HSE gives a (010) slab of marcasite-type ruthenium diantimonide (Pnnm) (Sb-terminated, with Ru beneath, from the bulk band edges) an electron affinity of 4.76 eV.

HSE predicts that a (001) slab of orthorhombic BaBi$_2$S$_4$ (Cmcm) (S-terminated, with Bi beneath, from the bulk band edges) has an electron affinity of 4.49 eV.

r²SCAN predicts that a (01-11) slab of quartz-type germania (O-terminated, with GeO beneath, from the bulk band edges) has an electron affinity of 5.94 eV.

r²SCAN predicts that a (110) slab of orthorhombic Y$_3$TaO$_7$ (Cmcm) (terminated by half a layer of O, with 3 O beneath, from the bulk band edges) has an electron affinity of 2.94 eV.

HSE predicts that a (100) slab of monoclinic Cu$_2$Mn$_3$O$_8$ (C2/m) (Cu-terminated, with 2 O beneath, from the bulk band edges) has an electron affinity of 4.47 eV.

r²SCAN gives the (021) surface of ZnPt3O6 (Cmmm) (ending in 2 O over O, from the bulk band edges) an electron affinity of 5.09 eV.

r2SCAN+rVV10 gives the (20-1) surface of SiSeS (C2/m) (ending in S over Se, from the bulk band edges) an electron affinity of 3.66 eV.

r²SCAN predicts that a (110) slab of monoclinic LaGaTiO$_5$ (C2/c) (O-terminated, with LaGaO beneath, from the bulk band edges) has an electron affinity of 2.48 eV.

r2SCAN+U gives the (110) surface of CoNb2O6 (Pbcn) (ending in O over O and CoNb, from the bulk band edges) an electron affinity of 3.72 eV.

r²SCAN predicts that a (3-10) slab of triclinic Nd$_4$PdO$_7$ (P-1) (O-terminated, with O, Nd$_3$Pd$_2$O$_5$ (out of Nd$_6$Pd$_2$O$_{10}$), Nd, O and O beneath, from the bulk band edges) (remark: 4f levels left out) has an electron affinity of 3.29 eV.

r²SCAN predicts that a (110) slab of cubic Mg$_2$RuH$_6$ (Fm-3m) (terminated by half a layer of H, with Mg$_2$RuH$_2$ beneath, from the bulk band edges) has an electron affinity of 2.90 eV.

r²SCAN gives a (010) slab of orthorhombic Sr$_2$MnZrS$_5$ (Cmc2$_1$) (terminated by half a layer of S, with MnS beneath, from the bulk band edges) an electron affinity of 5.11 eV.